DFT results

Task: estimate the HSE06 result for Cr2 Cu2 Pb2 S5 Te1 (Pm).
Answer: theoretical energy gap 0.80 eV

Task: estimate the AM05 result for CrRh5 (P4/mmm) (+2.4% uniaxial strain along [100]).
Answer: theoretical energy gap 0.00 eV

Task: estimate the HSE06 result for Mg2 Pb1 Se1 Te2 (P3m1) (pressure: 2 GPa).
Answer: theoretical energy gap 1.07 eV

Q: What does HSE06 give for O6 Sn1 Y2 Zn1 (C2/m) (pressure: 2.5 GPa)?
A: The theoretical energy gap is 4.41 eV.

Task: estimate the DSH result for cubic rubidium cadmium trichloride (Pm-3m).
Answer: theoretical energy gap 4.77 eV

Task: estimate the PBEsol result for silver orthovanadate (Ag3VO4) (P-43m) (same cell size and shape as Ag3PO4).
Answer: theoretical energy gap 0.00 eV

Q: What does TASK give for Ga1 Ir4 Mn3 (Pmmm) (-2.4% isotropic strain within the (001) plane)?
A: The theoretical energy gap is 0.00 eV.

Task: estimate the BEEF-vdW result for Ag2IrBr6 (R-3) (on the lattice of Ag2IrCl6).
Answer: theoretical energy gap 0.00 eV